Calculations on a thin (010)-oriented layer of Ag2AlF5 (about 14 Å thick (on the ordered crystal's own axes)) with DFT (PBEsol) yield a VBM depth below vacuum of 6.82 eV.

Calculations on the (11-20) face of SnGe4S2Te3 (R3m) (6.1 Å film) with SOGGA yield a calculated band gap of 0.74 eV.

Calculations on Ca2ZnCdP2 (P2/m) with hybrid DFT (HSE06) yield a volume of 23.0 Å³ per atom.

With DFT (PBEsol), we obtain for Al2BP2As (I-4m2) a hole effective mass mh* harmonically averaged over directions of 0.288 m_e, a G_VRH of 53.07 GPa, a Hill Young's modulus EH of 134.8 GPa, an elastic stiffness constant C11 of 175.7 GPa and an elastic stiffness constant C12 of 36.57 GPa.

Calculations on Au substituting for Pd (site 1 of 4) in LaHf2Pd9 (P4/mmm) (1 in 18) with DFT (PBEsol) yield an electronic DOS in a window of about ±0.4 eV centered on the Fermi energy of 0.097 states/eV per atom.

Calculations on the (010) face of Ga2AlNAs2 (Cm) (5.6 Å film) with mBEEF yield an electron affinity of 4.51 eV.

Calculations on the (100) face of U2Ir2Sn (P4/mbm) (3.8 Å film) with PBEsol+SOC yield a surface energy of 1.95 J m-2.

With rev-vdW-DF2, we obtain for the Fe_Rh defect in RhCu2 (P-3m1) (1 in 9) (remark: doubtful) a spin polarisation of the electronic states near the Fermi level of -6.81 % and a total spin moment per cell of 3.115 μ_B.

With DFT (r2SCAN), we obtain for the neutral v_O defect (site 7 of 8) in LiV3O8 (P2_1/m) (48-atom cell) an average outward displacement of the defect's nearest neighbors of 0.839 angstrom and a greatest distance moved by any host atom of 0.839 angstrom.

Calculations on the neutral Te_Ge defect in Y3GeTe2 (P-3m1) (24-atom cell) with r²SCAN+SOC yield an electronic DOS in a window of about ±0.4 eV centered on the Fermi energy of 0.399 states/eV per atom.

Calculations on the Pt_Pd defect (site 2 of 3) in Pd3Au2Cu3 (Pmmm) (1 in 12) with hybrid DFT (HSE06) yield a substitutional energy of 0.18 eV.

Calculations on a thin (110)-oriented layer of Hf2Pt3Pd (about 7 Å thick, with Ni for the outermost Pd) with DFT (r2SCAN) yield a work function of 4.46 eV.

With DFT (r2SCAN), we obtain for MoNi4Pd2Zn (P-4m2) an electronic DOS in a window of about ±0.4 eV centered on the Fermi energy of 0.671 states/eV per atom and a mixing energy relative to MoPd6Zn and MoNi6Zn in the P4/mmm structure of 40.88 meV per atom.

With hybrid DFT (HSE06), we obtain for the (010) face of RbHgF2Br (P2_1/m) (9.7 Å film) a calculated band gap of 3.81 eV.

Calculations on Ga6PAs5 (C2) with r²SCAN+SOC yield a hole effective mass mh* harmonically averaged over directions of 0.125 m_e.

With PET-OMAD-S (machine-learned potential), we obtain for the neutral V_Zn defect (site 2 of 2) in MgBeZn2Te4 (P3m1) (32-atom cell, from the pure elements) an energy of formation of 2.01 eV.

Calculations on the Ta_Sr defect in tetragonal perovskite SrHfO3 (1 in 8) with DFT (r2SCAN) (remark: doubtful) yield a substitutional energy of 7.39 eV.

Calculations on the neutral V_B defect in TaRu3B (Pm-3m) (35-atom cell, from the pure elements) with DFT (PBEsol) yield an energy of formation of -0.06 eV.

With DFT (r2SCAN), we obtain for Bi substituting for Al (site 4 of 7) in MoAl4 (Cm) (1 in 24) a unit-cell edge length a of 5.265 angstrom, a unit cell dimension b of 17.91 angstrom, a lattice constant c of 5.259 angstrom, a mean distance between the dopant and its 10 nearest neighbours of 2.938 angstrom and a change in cell volume per atom of 2.771 %.

With DFT (r2SCAN), we obtain for the (010) face of Mg3In2Ga (Cmmm) (20.4 Å film) a surface energy of 0.67 J m-2.

With DD-r²SCANH, we obtain for the neutral V_C defect (site 2 of 2) in CaCO3-IIIb (P-1) (40-atom cell) a calculated largest eigenvalue gap in the neighborhood of the Fermi level of 7.678 eV and a calculated HOMO-LUMO gap of 7.678 eV.

With PET-MAD-S 1.6 (machine-learned potential), we obtain for Pb3GeSi14C2 (Pm) a G_VRH of 42.95 GPa, a Hill Young's modulus EH of 108.5 GPa, a maximum zone-centre vibrational frequency of the computational cell of 751.3 1/cm, a mixing energy relative to Ge2Si7C and Pb2Si7C in the R3m structure of 32.68 meV per atom, a Hill-averaged Poisson ratio of 0.264 and an isotropic aggregate VP of 5.495 km/s.

With DFT (PBEsol), we obtain for the neutral In_Hf defect in HfAuIn (I4/mmm) (30-atom cell) an electronic DOS in a window of about ±0.4 eV centered on the Fermi energy of 0.388 states/eV per atom.

Calculations on Nb4Co3IrPb4 (P-43m) with hybrid DFT (HSE06) yield a B0 of 167 GPa.

In the lab, undoped MgSiN2 (Pna21) shows a band gap of 5.6 eV (X-ray emission and absorption). Calculations on Se substituting for N (site 2 of 2) in orthorhombic MgSiN2 (Pna21) (6.25% Se) with HLE17 yield a calculated largest eigenvalue gap in the neighborhood of the Fermi level of 2.464 eV and a calculated HOMO-LUMO gap of 1.320 eV.

Calculations on the (10-10) surface of Ti3Mo3Al2 (R32) (4.1 Å film) with HISS (remark: doubtful: it includes the strain energy of another functional's geometry) yield a surface energy of 2.29 J m-2.

Calculations on the (10-11) face of Ti2In2N (R-3m) (8.1 Å film) with hybrid DFT (HSE06) (remark: doubtful: it includes the strain energy of another functional's geometry) yield a surface energy of 1.64 J m-2.

With DFT (r2SCAN), we obtain for the Sn_Si defect in Ba2Pt5Si (I4mm) (1 in 4) a unit-cell edge length a of 5.934 angstrom, a lattice constant c of 10.63 angstrom, a mean distance between the dopant and its 5 nearest neighbours of 2.661 angstrom and a change in cell volume per atom of 2.749 %.

Calculations on the (111) surface of MoO2 (Fm-3m) (8.5 Å film) with hybrid DFT (HSE06) yield a largest on-site spin moment of 1.423 μ_B.

With r²SCAN+rVV10, we obtain for HMnCl3 (P-1) (remark: not the ground state) an enthalpy of formation of -1.24 eV per atom.

With EAM (force field), we obtain for Mo3Ag (Cmmm) a B0 of 185 GPa.

With DFT (r2SCAN), we obtain for Ba2Ag3Se2S2 (I4/mmm) (remark: without LO-TO splitting) a maximum zone-center phonon frequency (no LO-TO splitting) of 366 1/cm.